Computed values

We ran r2SCAN+rVV10 on a gain peak (mostly the O-H stretch of hydrogen-bonded OH bonded to Si; the lower in wavenumber of 2 such) in the infrared difference spectrum (after less before, reacting groups only, field normal to the surface, 20 cm-1 line width) of the step O-H* + SiMe3(OEt) → O-SiMe2(OEt)* + CH4 on α-cristobalite SiO2(101) with a single-silanol density of 4.9 nm⁻² (1.6 nm² surface cell) (remark: such values missed their lab check in r2SCAN+rVV10; the product may have lower forms) and found that its harmonic wavenumber is 3434 cm-1.